DFT results

Cs6Tl4Ca5Br20 in P1 | HSE06 | calculated smallest direct gap: 5.14 eV
Pb2Ba3Cl10 in Pnma | r²SCAN+rVV10 | mean atomic volume: 27.7 Å3/atom
Fe2LiO3 in Immm | r2SCAN | crystallographic density D_x: 5.07 g/cc | cohesive energy per atom: 4.98 eV per atom
Bi4PbHg3Li2 in P4/mmm | r²SCAN+rVV10 | mean atomic volume: 26.5 Å3/atom
FeKSeS in C2/m | HSE06 | calculated energy gap: 2.20 eV
Pd2HfTe2 in I-42d | r²SCAN+rVV10 | net magnetic moment μ: 0.00 Bohr magnetons per atom
TiMgSr3N4 in Pnna | r²SCAN with independent particles and HSE06's gap, at long wavelengths | independent-particle birefringence Δn in the long-wavelength limit: 0.064 | zero-frequency IPA refractive index n(0): 2.29
GaIr5Sc2Si2 in P4/mbm | r2SCAN | crystallographic density D_x: 12.94 g/cc | decomposition energy (negative if stable): 17 meV atom⁻¹ | cohesive energy per atom: 6.52 eV per atom | DOS at E_F: 0.28 per eV per atom